DFT results

With DFT-HSE06, we obtain for a thin film exposing the (101) face of Nb$_2$Co (~10 Å thick, outermost Co replaced by Fe) a density of states N(E) averaged over approximately E$_F$ ± 0.2 eV of 0.746 states/eV per atom.
Calculations on Ti$_2$NiAs (P2$_1$/m) with DFT-HSE06 yield a density of states N(E) averaged over approximately E$_F$ ± 0.2 eV of 0.487 states/eV per atom.
Calculations on the (100) face of InAu$_3$Sn (Pmmn) (3.7 Å slab) with MS1 (remark: doubtful) yield a density of states N(E) averaged over approximately E$_F$ ± 0.2 eV of 0.295 states/eV per atom.
With DFT-HSE06, we obtain for a thin film exposing the (100) face of SrAuBi$_2$ (thickness: approx. 7 Å, indexing: ordered cell, substitution: Ca for outermost Sr) a density of states N(E) averaged over approximately E$_F$ ± 0.2 eV of 0.508 states/eV per atom.
Calculations on the (10$\bar{1}$1) face of SrLa$_2$ (P$\bar{3}$m1) (15.5 Å slab) with DFT-r2SCAN yield a density of states N(E) averaged over approximately E$_F$ ± 0.2 eV of 1.548 states/eV per atom.
With DFT-PBEsol, we obtain for the (11$\bar{2}$0) face of TiNb$_3$CN$_3$ (R3m) (4.6 Å slab) a density of states N(E) averaged over approximately E$_F$ ± 0.2 eV of 0.599 states/eV per atom.
Calculations on the (110) face of TiNi$_4$Al$_5$ (P4/mmm) (8.1 Å slab) with DFT-r2SCAN yield a density of states N(E) averaged over approximately E$_F$ ± 0.2 eV of 0.546 states/eV per atom.
Calculations on Nb$_2$RhCo$_2$ (P4/mbm) with BEEF-vdW yield a density of states N(E) averaged over approximately E$_F$ ± 0.2 eV of 0.807 states/eV per atom.
With DFT (LDA), we obtain for a two-dimensional structure of ordered HfSe$_{0.5}$Te$_{1.5}$ (Pm) (2 layers thick) a density of states N(E) averaged over approximately E$_F$ ± 0.2 eV of 0.179 states/eV per atom.
Calculations on the (11$\bar{2}$0) face of BaAgBi (P$\bar{6}$m2) (7.3 Å slab) with DFT-r2SCAN yield a density of states N(E) averaged over approximately E$_F$ ± 0.2 eV of 0.177 states/eV per atom.
With OFR2, we obtain for the (10$\bar{1}$0) face of Mn$_5$Rh (P$\bar{6}$2m) (11.3 Å slab) a density of states N(E) averaged over approximately E$_F$ ± 0.2 eV of 1.306 states/eV per atom.
Calculations on the (100) face of YFe$_4$As$_2$ (P4$_2$/mnm) (3.6 Å slab) with DFT-r2SCAN yield a density of states N(E) averaged over approximately E$_F$ ± 0.2 eV of 0.799 states/eV per atom, an electron spin polarization in an energy window around E$_F$ of -38.24 % and a maximum site-projected spin moment of 2.942 Bohr magnetons.